First-principles data

r2SCAN+rVV10 predicts that the reaction AsH3(g) → AsH2* + H* (dissociative adsorption) at the two atoms of the upper terrace's last dimer (bare Si and bare Si) on clean Si(001)-(2×1) with rebonded SB steps (periodic surface cell, 4.73 nm²) (remark: the steps were kept buckled, though a level form with spins is lower in some methods) has a d(As–Si) at the TS (bond formed) of 2.42 Å, a d(H–Si) at the TS (bond formed) of 2.16 Å, a transition-state interatomic distance of the As–H bond broken in the reaction of 1.63 Å and a lower bound on the imaginary vibrational wavenumber of the transition state of 853 cm^-1.